Computed values

When SeTe3Zn4 [No. 99] is calculated with DFT (LDA), the average electron effective mass is 0.25 m_e.

We ran DFT (LDA) on YNbO4 [P-4m2] (remark: doubtful) and found that its average electron effective mass is 0.55 m_e.

When Ba4Hf3ZrO10S2 [P4mm] (+1% biaxial strain in the (001) plane) is calculated with DFT-PBE, the average electron effective mass is 0.54 m_e.

We ran DFT-PBEsol on Cu4Ga3InO8 [No. 164] (+2% (10-10) biaxial strain, out-of-plane dimension fixed) and found that its average electron effective mass is 0.48 m_e.

When O6PbSn2Sr [No. 121] is calculated with DFT-PBE, the average electron effective mass is 0.43 m_e.

When Ge3Se2SnTe2 [No. 6] is calculated with rev-vdW-DF2 (remark: doubtful: the gap is so narrow that the bands may be inverted), the average electron effective mass is 0.23 m_e.

When B7InN8 [No. 35] (at 8 GPa) is calculated with rev-vdW-DF2, the average electron effective mass is 0.74 m_e.

When SeTe2Zn3 [No. 119] (+2.4% axial strain along [001] at fixed cross-section) is calculated with rev-vdW-DF2, the average electron effective mass is 0.07 m_e.

When zinc(II) sulfide [No. 186] is calculated with DFT-PBE, the average electron effective mass is 0.17 m_e. In the lab, ZnS (hexagonal (C6v)) shows an electron mass of 0.28 m_e (single crystal).

We ran PBEsol+D3(BJ) on caesium tetrachloromercurate [No. 4] ((010) plane strained biaxially by -0.8%) (remark: doubtful: it relaxed to a cell whose proportions differ from the given one's by over 8%) and found that its average electron effective mass is 0.51 m_e.

When AlGaLi2O4 [No. 20] (+2% (001) biaxial strain, out-of-plane dimension fixed) is calculated with DFT-PBE, the average electron effective mass is 0.45 m_e.

When O6Si2Sn [No. 5] (at 6 GPa) is calculated with DFT-PBE, the average electron effective mass is 0.53 m_e.

When Sr2MnO4 [I4/mmm] (+2% uniaxial strain along [110], other dimensions held) is calculated with DFT-PBEsol (remark: doubtful), the average electron effective mass is 0.38 m_e.

When GaInO3 [No. 148] is calculated with DFT-PBEsol, the average electron effective mass is 0.18 m_e.

We ran DFT-PBE on GeO8Si2Sn [No. 6] (at 5 GPa) and found that its average electron effective mass is 0.33 m_e.

When Li2MgNb2O7 [No. 139] is calculated with DFT (LDA), the average electron effective mass is 0.41 m_e.

When a freestanding sheet of zirconium(IV) selenide is calculated with LDA (VWN), the average electron effective mass is 0.32 m_e.

We ran DFT-r2SCAN on dizinc stannate [No. 55] ((001) plane strained biaxially by +1%) and found that its average electron effective mass is 0.21 m_e. Measurements on unstrained Zn2SnO4 (Fd-3m) find an electron mass of 0.23 m_e.

We ran DFT-r2SCAN on Ge2MgO6Zn [No. 146] (cell parameters taken from MgZnSn2O6) and found that its average electron effective mass is 0.25 m_e.

When Cd3HgTe6Zn2 [No. 156] (at 3 GPa) is calculated with SCAN, the average electron effective mass is 0.06 m_e.

When Sc3YGa2N6 [Cm] (on the lattice of Sc3YAl2N6) is calculated with DFT-PBEsol, the average electron effective mass is 0.30 m_e.

We ran DFT-PBE on Li2ScBiS4 [C2/m] (remark: doubtful) and found that its average electron effective mass is 1.01 m_e.

We ran PBE+D3(BJ) on MoO4W [No. 187] ((0001) plane strained biaxially by -2%) and found that its average electron effective mass is 0.67 m_e.

When AsO7SbSi [No. 173] ((11-20) plane strained biaxially by +2.4%) is calculated with DFT-PBE, the average electron effective mass is 0.50 m_e.

We ran optB86b-vdW on hexagonal diamond elemental silicon [No. 194] ((0001) plane strained biaxially by +1.5%) and found that its average electron effective mass is 0.28 m_e. Measurements on unstrained Si (phase not stated) find an electron mass of 0.19 m_e (lowest value of the anisotropic mass).

When Cu2GePbS4 [No. 82] ((001) plane strained biaxially by -2.4%) is calculated with DFT-r2SCAN, the average electron effective mass is 0.46 m_e.

When ScGe2SbS5 [P3m1] is calculated with GLLB-SC, the average electron effective mass is 0.75 m_e.

We ran DFT-PBE on NbO5Ta [No. 6] (-1.5% [001] uniaxial strain) (remark: doubtful) and found that its average electron effective mass is 0.69 m_e.

When zincblende GeSi (+2% [111] uniaxial strain) is calculated with DFT-r2SCAN (remark: doubtful: the k-points may have missed a band edge, or a crossing of bands), the average electron effective mass is 0.27 m_e.

When KO6ScTi2 [No. 38] is calculated with DFT-PBE, the average electron effective mass is 5.00 m_e.

We ran DFT-r2SCAN on BiHfKO6Sr [No. 216] (+2.25% (001) biaxial strain, out-of-plane dimension fixed) (remark: doubtful) and found that its average electron effective mass is 0.35 m_e.

When PbLa2TiO6 [R-3] is calculated with DFT-r2SCAN (remark: doubtful), the average electron effective mass is 2.55 m_e.